First-principles data

Compound, Space group, Case, Theory, Remark, Formation energy per atom [eV atom⁻¹]
Co-Cu-Al compound CoCuAl₂, P4/mmm, -, DFT-PBE, -, -0.41
In₄P₂AsSb, Pmm2, -, PW91, doubtful: it includes the strain energy of another functional's geometry, -0.19
orthorhombic perovskite YScO₃, -, -, SevenNet-0 (machine-learned potential), -, -3.57
tantalum titanium carbide (Ta₂TiC₃), Immm, -, DFT (r2SCAN), -, -0.89
WZrMo2Se8, Pmm2, -, rev-vdW-DF2, -, -0.72
Ge2Si3, C2/m, -, DFT (LDA), doubtful: it includes the strain energy of another functional's geometry, 0.01
GaIn3O6, Pm, -, MACE-MPA-0 (machine-learned potential), -, -1.76
ordered Cd₀.₇₅Hg₀.₂₅Se, P4̄3m, -, PET-OMat-S (machine-learned potential), -, -0.51
Na4SeS5, Cm, -, DFT (r2SCAN), -, -0.81
Si₂CGe, Pmn2₁, -, PET-OMat-S (machine-learned potential), -, 0.16
gallium aluminum bismuth arsenide (Ga₂Al₂Bi₃As), Fmm2, -, DFT (r2SCAN), doubtful: it includes the strain energy of another functional's geometry, -0.11
ordered MoS₁.₅Se₀.₅, Pm, "2D sheet, 1L", SCAN, doubtful: it includes the strain energy of another functional's geometry, -0.89
Ga2Al2SbAs3, R3m, -, DFT-PBE, -, -0.34
barium hafnium oxide (BaHfO₂), R3m, -, DFT-PBEsol, doubtful: it includes the strain energy of another functional's geometry, -2.29
tantalum iridium sulfide (TaIrS₄), Pmn2₁, "2D sheet, 1L", PBE+D3(BJ), -, -0.79
LaScTaNbO8, C2, -, PBE+rVV10L, doubtful: it includes the strain energy of another functional's geometry, -3.17